Simulation summary

1. GaBP2 in P3m1: PET-MAD-S 1.6 (machine-learned potential) C44 69.77 GPa, ν (Hill average) 0.209, empirically estimated Vickers hardness 12.21 GPa, v_L (polycrystal) 7.644 km s⁻¹, polycrystalline transverse sound velocity 4.638 km s⁻¹, Debye temperature from elastic constants 608.9 K
2. MgGeN2 in R-3m: PET-OMat-S (machine-learned potential) C44 116.2 GPa, ν (Hill average) 0.203, v_L (polycrystal) 8.383 km s⁻¹, polycrystalline transverse sound velocity 5.116 km s⁻¹, Debye temperature from elastic constants 788.6 K
3. CaCuSe2 in P4/mmm: SevenNet-l3i5 (machine-learned potential) C44 6.94 GPa, ν (Hill average) 0.372, v_L (polycrystal) 3.764 km s⁻¹, polycrystalline transverse sound velocity 1.699 km s⁻¹, Debye temperature from elastic constants 200.2 K
4. Zr2HfC in P63/mmc: PET-OMat-S (machine-learned potential) C44 42.08 GPa, ν (Hill average) 0.276, v_L (polycrystal) 4.774 km s⁻¹, polycrystalline transverse sound velocity 2.655 km s⁻¹, Debye temperature from elastic constants 332.9 K
5. NbRh3 in Pm-3m: PBE C44 181.5 GPa, ν (Hill average) 0.255, v_L (polycrystal) 6.319 km s⁻¹, polycrystalline transverse sound velocity 3.624 km s⁻¹, Debye temperature from elastic constants 488.8 K
6. rock salt ScSe: PBEsol C44 23.64 GPa, ν (Hill average) 0.293, v_L (polycrystal) 5.362 km s⁻¹, polycrystalline transverse sound velocity 2.902 km s⁻¹, Debye temperature from elastic constants 357.0 K
7. VTaNb2C4 in I-4m2: PET-OMAD-S (machine-learned potential) C44 114.6 GPa, ν (Hill average) 0.278, v_L (polycrystal) 7.289 km s⁻¹, polycrystalline transverse sound velocity 4.042 km s⁻¹, Debye temperature from elastic constants 611.9 K
8. B2NAs in P-4m2, -2% biaxial strain in the (001) plane: PBEsol C44 212.2 GPa, energy difference ΔE with respect to the unstrained lattice 11.06 meV atom⁻¹, average of the two in-plane principal stresses (tension taken as positive) -9.534 GPa, ν (Hill average) 0.188, v_L (polycrystal) 9.760 km s⁻¹, polycrystalline transverse sound velocity 6.049 km s⁻¹
9. Ge5Sn in I-4m2: PET-OMAD-S (machine-learned potential) C44 38.07 GPa, ν (Hill average) 0.272, empirically estimated Vickers hardness 4.684 GPa, v_L (polycrystal) 4.281 km s⁻¹, polycrystalline transverse sound velocity 2.395 km s⁻¹, Debye temperature from elastic constants 272.7 K
10. LiIrIn2 in Fm-3m: LDA C44 80.78 GPa, ν (Hill average) 0.346, v_L (polycrystal) 4.165 km s⁻¹, polycrystalline transverse sound velocity 2.023 km s⁻¹, Debye temperature from elastic constants 267.9 K
11. TiAlCu2 in P4mm: EAM (force field) C44 57.22 GPa, ν (Hill average) 0.366, v_L (polycrystal) 4.584 km s⁻¹, polycrystalline transverse sound velocity 2.110 km s⁻¹, Debye temperature from elastic constants 288.9 K
12. ZrHfNb2N4 in P-6m2: PET-OMAD-S (machine-learned potential) C44 127.6 GPa, ν (Hill average) 0.276, v_L (polycrystal) 6.790 km s⁻¹, polycrystalline transverse sound velocity 3.775 km s⁻¹, Debye temperature from elastic constants 563.4 K
13. ScAu2 in I4/mmm: PET-OMAD-S (machine-learned potential) C44 64.68 GPa, ν (Hill average) 0.324
14. LuLi in Pm-3m: r²SCAN C44 29.59 GPa, direction-averaged ω_p 4.064 eV, orientationally averaged ρλ figure of merit 13.37 10⁻¹⁶ Ω m², ν (Hill average) 0.235, v_L (polycrystal) 3.177 km s⁻¹, polycrystalline transverse sound velocity 1.870 km s⁻¹
15. Ti4Mo2CN in P-3m1: SevenNet-0 (machine-learned potential) (remark: doubtful: it relaxed to a cell whose proportions differ from the given one's by over 8%) C44 41.11 GPa, ν (Hill average) 0.367, v_L (polycrystal) 6.755 km s⁻¹, polycrystalline transverse sound velocity 3.097 km s⁻¹, Debye temperature from elastic constants 436.6 K
16. TaP in I41md: PET-OMAD-S (machine-learned potential) C44 106.4 GPa, ν (Hill average) 0.272, v_L (polycrystal) 5.519 km s⁻¹, polycrystalline transverse sound velocity 3.088 km s⁻¹, Debye temperature from elastic constants 410.9 K